Task: estimate the r2SCAN result for Pb2 Se3 Sn1 (P-3m1, no. 164).
Answer: VRH shear modulus G 30.31 GPa, VRH-averaged elastic modulus E 76.03 GPa, C11 89.73 GPa, C12 25.75 GPa and C13 38.92 GPa

Q: What does LDA give for Al1 As2 B1 (Cmm2, no. 35)?
A: The mean density of states in a window of roughly ±0.2 eV centred on E_F is 0.090 states/eV per atom.

Q: What does GW (G₀W₀@PBE) give for W2SSe3 (P3m1) (-1.5% uniaxial strain along [1-100], other dimensions held)?
A: The calculated minimum direct band gap is 1.875 eV.

Task: estimate the WC result for Co1 Ru1 Si4 (R-3m, no. 166) (at a pressure of 20 GPa).
Answer: mean density of states in a window of roughly ±0.2 eV centred on E_F 0.321 states/eV per atom